DFT results

DFT (PBEsol) gives the band of the O-H stretch of weakly hydrogen-bonded OH bonded to Si (the lower in wavenumber of 2 such; one mode per cell) at the reacting site before the step O-H* + Hf(MeCp)2Me(OMe) → O-Hf(MeCp)Me(OMe)* + MeCpH on low-cristobalite SiO₂(101) (single-silanol coverage: 4.9 nm⁻²) (supercell cross-section 1.6 nm²) (remark: not checked against measurements; rough, from few k-points) a total in-plane IR intensity per cell (both components added) of 540 km/mol.